First-principles data

With r2SCAN shifted to the HSE06 gap, we obtain for Cu1 F6 Zr1 in C2/m a long-wavelength limit of the optical refractive index n_∞ of 1.43, an optical dielectric constant of 2.03, a RI at 589 nm of 1.43, an optical anisotropy Δn in the long-wavelength limit of 0.014, a birefringence Δn at 589 nm of 0.016 and an Abbe value of 80.
Calculations on Sr11InP9 in Iba2 with r2SCAN+rVV10 shifted to the HSE06 gap yield a long-wavelength limit of the optical refractive index n_∞ of 2.86, an optical dielectric constant of 8.16, a RI at 589 nm of 3.56, an optical anisotropy Δn in the long-wavelength limit of 0.047, a birefringence Δn at 589 nm of 0.168 and a lowest photon energy with direct absorption coefficient α_dir ≥ 1 μm⁻¹ of 2.13 eV.
Calculations on Be3 Rb2 Se4 in Ibam with r2SCAN shifted to the HSE06 gap yield a long-wavelength limit of the optical refractive index n_∞ of 2.14, an optical dielectric constant of 4.56, a RI at 589 nm of 2.21, an optical anisotropy Δn in the long-wavelength limit of 0.054, a birefringence Δn at 589 nm of 0.061 and an Abbe value of 23.
Calculations on Cl6 Cs2 Mn1 Tl2 in C2/m with r2SCAN+U+rVV10 shifted to the HSE06 gap yield a long-wavelength limit of the optical refractive index n_∞ of 1.80, an optical dielectric constant of 3.23, a RI at 589 nm of 1.84, an optical anisotropy Δn in the long-wavelength limit of 0.033, a birefringence Δn at 589 nm of 0.036 and an Abbe value of 27.